Computed values

Cu2AuAsS4 (I-42m, no. 121) by r²SCAN → states at the Fermi level 0.006 per eV per atom
intermetallic Ca3Pd2Bi3 (Cmcm, no. 63) by r²SCAN+rVV10 → states at the Fermi level 0.31 per eV per atom
Mn2NiGe2 (Pmc21) by r²SCAN → states at the Fermi level 0.51 per eV per atom
intermetallic Mg14ZrBi (Amm2, no. 38) by r²SCAN → states at the Fermi level 0.43 per eV per atom
calcium iron ruthenium boride (Ca2FeRuB2) (P-4m2, no. 115) by r²SCAN+rVV10 → states at the Fermi level 0.33 per eV per atom
intermetallic TaVAl2 (I4/mmm, no. 139) by r²SCAN → states at the Fermi level 0.46 per eV per atom
intermetallic La3Cu3Au (Imm2, no. 44) by r²SCAN → states at the Fermi level 0.75 per eV per atom
intermetallic Tb2MgPd2 (P4/mbm, no. 127) by r²SCAN → states at the Fermi level 0.70 per eV per atom
intermetallic RhPd5Sn2 (Pbam, no. 55) by r²SCAN → states at the Fermi level 0.74 per eV per atom
HfZrCSb (P-6m2, no. 187) by r²SCAN → states at the Fermi level 0.46 per eV per atom
La2PtTe (P63/mmc) by r²SCAN+rVV10 → states at the Fermi level 0.33 per eV per atom
intermetallic Pd6Au2Zn (C2/m, no. 12) by r²SCAN → states at the Fermi level 0.76 per eV per atom
chromium vanadium telluride (CrV2Te4) (Cm, no. 8) by r²SCAN → states at the Fermi level 0.35 per eV per atom
intermetallic Y4ScAl2 (R-3m, no. 166) by r²SCAN → states at the Fermi level 1.01 per eV per atom
intermetallic Pd4Au4Bi (I4/mmm, no. 139) by r²SCAN → states at the Fermi level 0.34 per eV per atom
Ba3AgRu2O9 (P-3m1) by r²SCAN → states at the Fermi level 0.50 per eV per atom
intermetallic YNiBi (P63mc, no. 186) by r²SCAN → states at the Fermi level 0.084 per eV per atom
iridium palladium germanide (IrPdGe2) (Pmc21, no. 26) by r²SCAN → states at the Fermi level 0.16 per eV per atom
intermetallic HfTi4Os (C2/m, no. 12) by r²SCAN → states at the Fermi level 0.78 per eV per atom
intermetallic Er2RuIn (P4/mmm, no. 123) by r²SCAN → states at the Fermi level 0.36 per eV per atom
strontium zinc indium germanide (SrZn2InGe) (I4mm, no. 107) by r²SCAN → states at the Fermi level 0.22 per eV per atom
intermetallic Sr5Pd2In (I4/mcm, no. 140) by r²SCAN → states at the Fermi level 0.32 per eV per atom
intermetallic Zr3Rh (I-42m, no. 121) by r²SCAN → states at the Fermi level 1.13 per eV per atom
SrRhGeN (P4/nmm, no. 129) by r²SCAN → states at the Fermi level 0.12 per eV per atom
intermetallic RhIrPd (P-3m1, no. 164) by r²SCAN → states at the Fermi level 1.34 per eV per atom
intermetallic SrLa6In5 (Immm, no. 71) by r²SCAN → states at the Fermi level 0.85 per eV per atom
CuInSeS (R3m) by r²SCAN → states at the Fermi level 0.16 per eV per atom
lanthanum platinum germanide (LaPt5Ge2) (Immm, no. 71) by r²SCAN → states at the Fermi level 0.45 per eV per atom
MgRuB (Fddd) by r²SCAN → states at the Fermi level 0.22 per eV per atom
calcium rhodium iridium phosphide (CaRhIrP2) (C2/m, no. 12) by r²SCAN → states at the Fermi level 0.39 per eV per atom
intermetallic Nb4Pd4Pt3 (C2/m, no. 12) by r²SCAN → states at the Fermi level 0.55 per eV per atom
intermetallic Sc3Au4Zn2In2 (P-3m1, no. 164) by r²SCAN → states at the Fermi level 0.52 per eV per atom